Simulation summary

When monoclinic K3Sn(HF2)F6 (No. 15) is calculated with DFT (r2SCAN), the 1s-projected electron count per H site in the occupied bands is 0.3, the H 1s-band center vs. VBM (occupied states) is -4.50 eV, the 2p-projected electron count per F site in the occupied bands is 5.7 and the F 2p-band center vs. VBM (occupied states) is -1.12 eV. We ran hybrid DFT (HSE06) on triclinic Mg3Ti2VN6 (No. 2) and found that its maximum magnitude of the atomic-sphere moment μ(V) is 0.76 Bohr magnetons. We ran r²SCAN+rVV10 on triclinic C17H12Cl2N2O2Pb (No. 2) and found that its energy above the convex hull is 235 meV/atom, its energy of cohesion is 5.18 eV atom⁻¹, its density is 2.23 g/cm3 and its E_form (SOC) is -0.171 eV atom⁻¹. When hexagonal CaLa2Ag6 (No. 191) is calculated with DFT (r2SCAN), the volume-specific absorption cross-section σ_abs/V of a small sphere in H₂O (400–700 nm) is 36 μm²/μm³ and the volume-specific absorption cross-section σ_abs/V of a small sphere in H₂O (700–1350 nm) is 4.6 μm²/μm³.